First-principles data

formula; space group; case; method; remark; result
o-HfO₂; Pca2₁, No. 29; Ti_Hf, charge +2, spin 1, about C1 symmetry, nucleus: Hf with 7 O at 2.10 to 2.22 Å, 3.26 Å from the atom with the most spin; HSE06; "a lower, rearranged state exists; the electron may be partly the host's own"; "net spin on the atom (in its Voronoi cell) -0.008 electrons; net p spin on the atom (in its PAW sphere) -0.001 electrons; net d spin on the atom (in its PAW sphere) -0.008 electrons"
c-Si; -; Sn_Si–Niᵢ complex, charge +1, spin 1/2, about Cs symmetry, nucleus: Sn with 4 Si at 2.51 to 2.66 Å and 1 Ni at 2.52 Å, part of the defect, 2.52 Å from the atom with the most spin; DD-PBE0 on HSE06 geometries; sensitive to the k-mesh; net spin on the atom (in its Voronoi cell) 0.075 electrons
4H-SiC; P6₃mc, No. 186; Cl_C–Ga_Si complex, 4H polytype, charge -1, spin 1/2, on the hexagonal site of C and the hexagonal site of Si, about C1 symmetry, nucleus: Si with 3 C at 1.83 to 1.84 Å, 1 Cl at 2.45 Å and 3 Si at 2.63 to 2.64 Å, with the most spin; DD-PBE0 on HSE06 geometries; -; net spin on the atom (in its Voronoi cell) 0.292 electrons